First-principles data

Compound & Space group & Functional & Result & experimental value \\
\hline
VPt2Be & P4/mmm & DFT (r2SCAN) & crystallographic density Dx 14.53 g cm⁻³; ΔE vs. competing phases 4 meV atom⁻¹; cohesion energy 5.70 eV/atom; DOS at EF 0.31 per eV per atom & - \\
half-Heusler YbNiBi & - & r2SCAN+rVV10 & crystallographic density Dx 11.08 g cm⁻³; ΔE vs. competing phases 68 meV atom⁻¹; cohesion energy 3.79 eV/atom; DOS at EF 2.36 per eV per atom & - \\
RaZn(CO3)2 & R-3 & DFT (r2SCAN) & crystallographic density Dx 5.39 g cm⁻³; ΔE vs. competing phases 21 meV atom⁻¹; cohesion energy 5.48 eV/atom & - \\
Na5Sn2 & R-3m & DFT (r2SCAN) & crystallographic density Dx 3.11 g cm⁻³; ΔE vs. competing phases -1 meV atom⁻¹; cohesion energy 1.94 eV/atom; DOS at EF 0.25 per eV per atom & - \\
Ba3MoN4 & Pbca & DFT (r2SCAN) & crystallographic density Dx 5.44 g cm⁻³; ΔE vs. competing phases -62 meV atom⁻¹; cohesion energy 4.95 eV/atom & - \\
Sn3GeO8 & Immm & DFT (r2SCAN) & crystallographic density Dx 6.75 g cm⁻³; ΔE vs. competing phases 34 meV atom⁻¹; cohesion energy 4.81 eV/atom & - \\
Ti4PN2 & Cmcm & DFT (r2SCAN) & crystallographic density Dx 5.03 g cm⁻³; ΔE vs. competing phases 61 meV atom⁻¹; cohesion energy 6.13 eV/atom; DOS at EF 0.60 per eV per atom & - \\
Pd3Tl2S2 & R-3m & DFT (r2SCAN) & crystallographic density Dx 9.30 g cm⁻³; ΔE vs. competing phases -20 meV atom⁻¹; cohesion energy 3.62 eV/atom; DOS at EF 0.49 per eV per atom & - \\
La5Si4 & P41212 & DFT (r2SCAN) & crystallographic density Dx 5.25 g cm⁻³; ΔE vs. competing phases 6 meV atom⁻¹; cohesion energy 5.03 eV/atom; DOS at EF 0.71 per eV per atom & density 5.372 g/cm³ (X-ray) \\
CsAlSe2 & C2/c & r2SCAN+rVV10 & crystallographic density Dx 4.21 g cm⁻³; ΔE vs. competing phases -100 meV atom⁻¹; cohesion energy 3.87 eV/atom & - \\
V2Cr2C3 & Cmcm & DFT (r2SCAN) & crystallographic density Dx 6.12 g cm⁻³; ΔE vs. competing phases 81 meV atom⁻¹; cohesion energy 5.86 eV/atom; DOS at EF 0.53 per eV per atom & - \\
Th2Se3 (thorium sesquiselenide) & Pnma & DFT (r2SCAN) & crystallographic density Dx 8.79 g cm⁻³; ΔE vs. competing phases -12 meV atom⁻¹; cohesion energy 5.85 eV/atom; DOS at EF 0.47 per eV per atom & - \\
C15 ZrCo2 & Fd-3m & DFT (r2SCAN) & crystallographic density Dx 8.29 g cm⁻³; ΔE vs. competing phases 34 meV atom⁻¹; cohesion energy 5.26 eV/atom; DOS at EF 0.63 per eV per atom & density 8.46 g/cm³ \\
AuInSe2 & R-3m & r2SCAN+rVV10 & crystallographic density Dx 7.20 g cm⁻³; ΔE vs. competing phases 62 meV atom⁻¹; cohesion energy 3.32 eV/atom & - \\
Na3Ca2BiO6 & Fddd & DFT (r2SCAN) & crystallographic density Dx 4.71 g cm⁻³; ΔE vs. competing phases -31 meV atom⁻¹; cohesion energy 4.35 eV/atom & - \\
Hf5Si4 & P41212 & SCAN & crystallographic density Dx 10.63 g cm⁻³; DOS at EF 0.52 per eV per atom & - \\